Computed values

Calculations on a single W adatom on Cu(100) with Ge in a quarter of its top layer with RPBE (remark: not checked against measurements; the adatom is metastable, as it's lower once it enters or rearranges the surface; it may sink or react before it hops; functionals disagree on its spin; the added element's arrangement is assumed) yield a hopping diffusion barrier E$_{hop}$ along the lowest-barrier direction of 0.607 eV and an energy barrier for the exchange mechanism with a surface atom of 0.075 eV.
Calculations on a single Ru adatom on Ir(111) with a quarter monolayer of Cl with r2SCAN+rVV10 (remark: not checked against measurements; a lower route may have been missed; a lower site may have been missed; the adatom is metastable, as it's lower once it enters or rearranges the surface; it may sink or react before it hops; it has partly or wholly broken a bond of the surface; the slab's magnetism may be an artefact; the added element's arrangement is assumed) yield a hopping diffusion barrier E$_{hop}$ along the lowest-barrier direction of 0.638 eV.
With r2SCAN+rVV10, we obtain for an isolated Au atom adsorbed on 1L-MoS$_{2}$ at +3% biaxial strain (remark: this method missed its lab check on barriers) a hopping diffusion barrier E$_{hop}$ along the lowest-barrier direction of 0.061 eV.
With GGA-PBEsol, we obtain for an In adatom on Pt(111) (remark: the same calculation in r2SCAN+rVV10 missed its lab check on barriers) a hopping diffusion barrier E$_{hop}$ along the lowest-barrier direction of 0.103 eV.
With RPBE, we obtain for a P adatom on Pd(100) (remark: the same calculation in r2SCAN+rVV10 missed its lab check on barriers; the program warned about an electronic state; the slab's magnetism may be an artefact) a hopping diffusion barrier E$_{hop}$ along the lowest-barrier direction of 0.850 eV.
Calculations on a single V adatom on Fe(100) with RPBE (remark: the same calculation in r2SCAN+rVV10 missed its lab check on barriers; a lower route may have been missed; functionals disagree on its spin) yield a hopping diffusion barrier E$_{hop}$ along the lowest-barrier direction of 0.382 eV.
With r2SCAN+rVV10 in VASP, we obtain for a Re adatom on Al(111) (remark: this method missed its lab check on barriers; the adatom is metastable, as it's lower once it enters or rearranges the surface; functionals disagree on its spin) a hopping diffusion barrier E$_{hop}$ along the lowest-barrier direction of 0.293 eV.
Calculations on a Na adatom on Ti(0001) with GGA-PBEsol (remark: the same calculation in r2SCAN+rVV10 missed its lab check on barriers; a barrier under about 0.01 eV isn't resolved; the program warned about an electronic state) yield a hopping diffusion barrier E$_{hop}$ along the lowest-barrier direction of 0.003 eV.
With rev-vdW-DF2, we obtain for a single Ga adatom on bare MgO(100) (remark: the same calculation in r2SCAN+rVV10 missed its lab check on barriers) a hopping diffusion barrier E$_{hop}$ along the lowest-barrier direction of 0.067 eV.
Calculations on a single H adatom on Ru(10-10) with r2SCAN+rVV10 (remark: this method missed its lab check on barriers; the slab's magnetism may be an artefact) yield a hopping diffusion barrier E$_{hop}$ along the lowest-barrier direction of 0.157 eV.
With RPBE, we obtain for a Zr adatom on Au(111) (remark: the same calculation in r2SCAN+rVV10 missed its lab check on barriers; the adatom is metastable, as it's lower once it enters or rearranges the surface) a hopping diffusion barrier E$_{hop}$ along the lowest-barrier direction of 0.035 eV and an energy barrier for the exchange mechanism with a surface atom of 0.079 eV.
Calculations on a lone Au ad-atom directly on ZrN(100), with no layer in between with r2SCAN+rVV10 (remark: this method missed its lab check on barriers; the program warned about an electronic state) yield a hopping diffusion barrier E$_{hop}$ along the lowest-barrier direction of 0.076 eV.
Calculations on a single Bi adatom on bare RuAl(110) with RPBE (remark: the same calculation in r2SCAN+rVV10 missed its lab check on barriers) yield a hopping diffusion barrier E$_{hop}$ along the lowest-barrier direction of 0.498 eV.
With HSE06//r2SCAN+rVV10, we obtain for a single Re atom adsorbed on monolayer 1T-HfS$_{2}$ (remark: the same calculation in r2SCAN+rVV10 missed its lab check on barriers) a hopping diffusion barrier E$_{hop}$ along the lowest-barrier direction of 0.751 eV.
Calculations on a single Mn adatom on TiN(111) with 1 ML of O occupying the sites of the next N layer with RPBE (remark: the same calculation in r2SCAN+rVV10 missed its lab check on barriers; an idealized termination) yield a hopping diffusion barrier E$_{hop}$ along the lowest-barrier direction of 0.405 eV.
Calculations on a single In adatom on monolayer MoTe$_{2}$ with GGA-PBEsol (remark: the same calculation in r2SCAN+rVV10 missed its lab check on barriers; the program warned about an electronic state) yield a hopping diffusion barrier E$_{hop}$ along the lowest-barrier direction of 0.120 eV.